low-density non-crystalline InGaZnO4 (mass density 5.53 g/cm³), O atom (bonded to 1 In, 1 Ga and 2 Zn; 3.27 Å from the defect) at an O vacancy (charge +2; the missing O was bonded to 2 In and 1 Ga; nearest metals In at 2.5 Å, Ga at 3.0 Å, In at 3.0 Å, Zn at 3.1 Å and In at 3.3 Å) / r2SCAN (remark: not checked against measurements; a learned potential made the glass; without the cell's charged background, about 0.2 eV higher per unit of positive charge; with the core hole its sign may differ) / initial-state O 1s core-level shift (CLS) from the mean O binding energy in the defect-free film: -0.16 eV / initial-state O 1s core-level binding energy shift relative to the same atom in the defect-free structure: 0.21 eV
dissociation of adsorbed cyclo[C(C(CH3)2)CHCHC(CH2)CHCH] into cyclo[C(C(CH2)(CH3))CHCHC(CH2)CHCH]* and H* on Ru(0001) / rev-vdW-DF2 (remark: this method missed its lab check) / E_a from the adsorbed reactant: 0.49 eV / transition-state energy referenced to the vapor-phase reactant: -3.98 eV
gas-phase dissociative electron attachment e⁻ + SiH2(tBu) → SiH(tBu) + H⁻ / ωB97M-V//ωB97X-D3(BJ) (remark: not checked against measurements) / minimum energy thermochemically required for the reaction at 0 K: 1.99 eV
one potassium atom on an unsupported GaSe monolayer with one selenium vacancy on the upper side, adsorbed from below / r2SCAN+rVV10 (remark: this method missed its lab check) / z (mid-plane of the sheet = 0): -4.81 Å
gaseous TaF5(C2H4), name: (ethylene)pentafluorotantalum / ωB97X-D3(BJ) / zero-point energy: 1.780 eV
bare molybdenum(110), reaction [C4H9S]* + MoCl5 → Cl* + [C4H9S]MoCl4* at a full inhibitor layer of butanethiol (bound by BuSH → C4H9S* + ½ H2; 5.9 per nm²), less one molecule per cell,, 1.54 nm² of surface per supercell / optB88-vdW//r2SCAN+rVV10 (remark: not checked against measurements; other bonds change too) / final-state energy with products adsorbed, relative to reactants at infinite separation: -4.29 eV
cubic scandium trialuminide (space group Pm-3m, No. 221), (211)-oriented surface, outer planes as cut: Al2/AlSc/Al2/AlSc at depths of 0.0/0.8/1.7/2.5 Å / rev-vdW-DF2 (remark: not checked against measurements) / work function φ: 4.30 eV
ligand redistribution TiBr4(g) + SiH(CH3)3(g) → TiHBr3(g) + SiBr(CH3)3(g) / ωB97X-D3(BJ) / bond length r(Ti–Br) (reactant 1, reacting bond): 2.30 Å / Mayer bond order (MBO) of the reactive Ti–Br bond in the first reactant: 1.24 / q_Hirshfeld(Ti) in the first reactant: 0.30 e / internuclear distance of the reacting Si–H bond in the second reactant: 1.49 Å / Mayer bond index for the Si-H bond that reacts in the second reactant: 0.94 / net atomic charge of Si in the second reactant from Hirshfeld analysis: 0.36 e
a (001) superlattice of perovskite SrTiO3 and BaTiO3, 1 and 1 cation planes in turn, stress-free, space group Cm, pseudocubic axes a ≤ b / PBEsol (remark: the same calculation in PBEsol on the r2SCAN+rVV10 structure missed its lab check) / a-axis high-frequency permittivity ε_∞: 6.09 / high-frequency dielectric constant along b: 6.09 / clamped-ion dielectric constant in the c direction: 6.18
amorphous oxide with a metal composition of In:Ga:Zn = 10:1:1, O atom (bonded to 4 In; to 3 In without the defect; 2.73 Å from the defect) at an O vacancy holding two H (charge 0; as two H on metals; the missing O was bonded to 3 In; nearest metals In at 1.7 Å, In at 2.3 Å, In at 2.3 Å, In at 3.1 Å and In at 3.6 Å) / LAK on r2SCAN geometries (remark: such values missed their lab check; a learned potential made the glass) / ¹⁷O quadrupolar coupling constant C_Q: 1.64 MHz
amorphous oxide with a metal composition of In:Ga:Zn = 5:1:3, O atom (bonded to 3 In and 1 Zn; 3.53 Å from the defect) at an O vacancy (charge +2; the missing O was bonded to 3 In and 1 Zn; nearest metals Zn at 2.1 Å, In at 2.5 Å, In at 2.8 Å, In at 2.9 Å and Zn at 3.2 Å) / HSE06 on r2SCAN geometries (remark: such values missed their lab check; a learned potential made the glass; includes a lasting rearrangement of the glass) / ¹⁷O quadrupolar coupling constant C_Q: -3.37 MHz
*SiClOCH(CH2N(CH3)2)(CH3) dissociation to *dmap + *SiCl on the Ni termination of δ-Ni2Si(100) (unit cell with b < a < c), dmap: 1-dimethylamino-2-propoxide / r2SCAN+rVV10//rev-vdW-DF2 (remark: not checked against measurements) / reaction energy E_rxn, non-interacting separate adsorbates: 0.45 eV
SbH2(SH) → SbH(SH) + H (gas phase) / r2SCAN-D4//ωB97X-D3(BJ) (remark: not checked against measurements) / bond strength (BDE, 0 K): 2.57 eV
Nb adatom on W(110), not reacted with the substrate / RPBE (remark: the same calculation in r2SCAN+rVV10 missed its lab check) / E_b = E_slab + E_atom − E_slab+atom: 5.99 eV
Zr at the coincidence interface of Mo(001) with TiN(001), one solute atom per 0.79 nm², matched at 8:9 surface cells, rotated by 45°, TiN strained by -0.7% and -0.7% / PBEsol (remark: the same calculation in r2SCAN missed its lab check; an idealized interface, with no sites tried inside the TiN) / solute-induced change in the work of separation per solute atom in the Rice-Wang model, solute on the Mo side after fracture (negative = embrittling): 0.15 eV
bromine–lanthanum neutral-atom pair in isolation, lowest-energy electronic solution found, vs. two non-interacting atoms / scalar-relativistic ωB97M-V (remark: not checked against measurements) / V(r = 1.3 Å): 77.57 eV / V(r = 1.4 Å): 52.67 eV / V(r = 1.5 Å): 35.56 eV / V(r = 1.6 Å): 23.28 eV / V(r = 1.8 Å): 8.210 eV / V(r = 2 Å): 0.845 eV
amorphous oxide with a metal composition of In:Ga:Zn = 4:2:3, O atom (bonded to 1 In, 1 Ga and 2 Zn; 3.91 Å from the defect) at interstitial H (charge +1; as a hydroxyl; nearest metals Zn at 2.4 Å, In at 2.4 Å, In at 2.7 Å, In at 2.8 Å and In at 3.0 Å) / LAK on r2SCAN geometries (remark: such values missed their lab check; a learned potential made the glass) / ¹⁷O quadrupolar coupling constant C_Q: -2.69 MHz
the gas-phase dissociative electron attachment e⁻ + MePO3H2 → CH3PO2OH + H⁻, parent molecule: methylphosphonic acid / B2GP-PLYP-D3(BJ)//ωB97X-D3(BJ) (remark: not checked against measurements) / minimum energy thermochemically required for the reaction at 0 K: 4.28 eV
monoclinic HZO (space group P21, No. 4), substitutional Mg impurity at the Zr site (MgZr), ordered structure, atoms exchanged with the bulk elements / rev-vdW-DF2 with HSE06 band edges (remark: not checked against measurements) / formation energy ΔE_f with the Fermi level at the center of the bandgap: 3.67 eV / lowest-formation-energy charge state at midgap: -2 e
the reaction Ni(CO)4* → Ni(CO)3* + CO* on Al/Ni-terminated NiAl(110) precovered with 2.1 C2H5 per nm², 0.94 nm² cell / r2SCAN+rVV10//rev-vdW-DF2 (remark: the same calculation in rev-vdW-DF2 missed its lab check on clean surfaces' barriers; no saddle was found on the path; it binds differently on the clean surface) / shift in the gas-referenced energy maximum of the proposed path relative to the clean surface: -1.64 eV
polar orthorhombic (Pca21) Hf0.5Zr0.5O2 with La on 12.5% of the cation sites and compensating vacancies on 3.12% of the O sites, σ = 0, Hf14Zr14La4O62 SQS (one configuration), homogeneous P reversal through Pbcm, O anions traversing the metal planes / PBEsol (remark: the same calculation in r2SCAN+rVV10 missed its lab check; includes an atom's hop to another site; real films switch at far lower fields) / E_c (intrinsic, max. path slope, forward): 16.0 MV/cm / intrinsic E_c from the steepest slope of the path (backward): 32.0 MV/cm
the gas-phase reaction GaCl2(OAc) → GaCl2 + OAc / a collision-limit estimate on r2SCAN-D4//PBE0-D3(BJ) (remark: not checked against measurements) / log10 of the upper-bound first-order rate constant (s⁻¹) in the high-pressure limit at 200 °C: -25.7 / log10 of the upper-bound first-order rate constant (s⁻¹) in the high-pressure limit at 300 °C: -17.9 / log10 of the upper-bound first-order rate constant (s⁻¹) in the high-pressure limit at 400 °C: -12.3
bare TiN(100), reaction [C2H5O]* + Mo(PhEt)2 → [C2H5O]Mo(PhEt)* + PhEt (Mo(PhEt)2 = bis(ethylbenzene)molybdenum) at a full inhibitor layer of ethanol (bound by EtOH → C2H5O* + ½ H2; 6.7 per nm²), less one molecule per cell,, 1.78 nm² cell / r2SCAN+rVV10 (remark: not checked against measurements) / final-state energy with products adsorbed, relative to reactants at infinite separation: 1.00 eV
SiO* → O* + Si* on Ir(111) / harmonic transition-state theory on rev-vdW-DF2 (remark: this method missed its lab check on barriers) / log10 of the forward rate coefficient in s⁻¹ at 200 °C: -1.3 / log10 of the forward rate coefficient in s⁻¹ at 300 °C: 1.1 / log10 of the forward rate coefficient in s⁻¹ at 400 °C: 2.8 / log₁₀(k_−1/s⁻¹), reverse step, per site with θ = 1 for each reacting adsorbate, T = 300 °C: 6.2 / log10 of the fraction of gas-phase collisions with the surface that lead to reaction at 300 °C: 0.0
monoclinic hafnium oxide, defect pair of a substitutional Sn impurity at the Hf site and the O vacancy (SnHf–VO), charge +1, spin 1/2, on the O site with 3 Hf at a mean 2.08 Å, about C1 symmetry, nucleus: Hf with 6 O at 2.01 to 2.21 Å, 3.38 Å from the atom with the most spin / DD-PBE0 on HSE06 geometries (remark: this charge is never the stable one) / net unpaired spin inside the atomic Voronoi polyhedron: 0.031 electrons
densified vitreous SiO2, one He atom, lowest-energy interstitial site of one cell, centre 2.86 Å from the nearest pristine host atom, shortest contact with the host He···O 2.87 Å / rev-vdW-DF2 on r2SCAN+rVV10 geometries (remark: not checked against measurements; the glass is a bond-switching model) / dissolution energy (referenced to the free gas, negative if favorable): -0.04 eV
gaseous SnH2(CO), name: carbonyldihydridotin / binary-encounter-Bethe (BEB) theory on Hartree-Fock orbitals with an ωB97M-V threshold (remark: not checked against measurements) / electron-impact ionization rate constant (Maxwellian EEDF, T_e = 2 eV): 5.9e-16 m³/s / electron-impact ionization rate constant (Maxwellian EEDF, T_e = 3 eV): 3.5e-15 m³/s / electron-impact ionization rate constant (Maxwellian EEDF, T_e = 5 eV): 1.7e-14 m³/s / electron-impact ionization rate constant (Maxwellian EEDF, T_e = 10 eV): 7e-14 m³/s
the gas-phase dissociative ionization e⁻ + GaMe2(OAc) → GaMe2⁺ + OAc + 2 e⁻ / B2GP-PLYP-D3(BJ)//ωB97X-D3(BJ) (remark: not checked against measurements) / minimum energy thermochemically required for the reaction at 0 K: 10.91 eV
HfO2 in the tetragonal P42/nmc phase with 6.25% scandium and 3.12% tungsten substitution on the cation sublattice, fully relaxed, single Hf29Sc2WO64 SQS / HSE06 (remark: not checked against measurements; the tetragonal cell is distorted, and is tetragonal only on average) / smallest pseudocubic lattice constant: 5.075 Å / middle pseudocubic lattice parameter: 5.077 Å / longest edge of the pseudocubic cell: 5.213 Å
clean (0001) surface of β-Si3N4, Cl atom (bonded to Si, and to Si of the surface) of intact adsorbed SiMe3Cl, areal coverage of 0.67 per square nanometer / HSE06 ΔSCF on r2SCAN+rVV10 geometries (remark: its lab check passed, but had no case like this; the surface is metastable, as it has a lower form; at best metastable, as a reacted form is lower) / Cl 2p3/2 binding energy (referenced to the vacuum level of the adsorbate-free surface, calibrated to one measured line): 206.38 eV
bare Pt(111), one impact of a neutral 6.8 eV Xe atom, incident at 30° from the normal, on a line that passes 1.76 Å from Pt at the top and 1.02 Å from Pt at the top, slab at 0 K, at the moment of the greatest force on the projectile / r2SCAN (remark: not checked against measurements; one trajectory, not a mean) / potential energy with respect to the substrate at rest and the projectile at infinite separation: 2.55 eV
an O vacancy near the interface of amorphous Al2O3 on amorphous In3GaZn2O8, 0.6 Å into the amorphous In3GaZn2O8 from interface 2 / TASK (remark: one site in one model; shallow levels aren't counted; a lower structure may be missing) / preferred charge state for a Fermi level at the valence band top of amorphous In3GaZn2O8: 2 e / charge state of lowest formation energy at the conduction band minimum of amorphous In3GaZn2O8: 0.00 e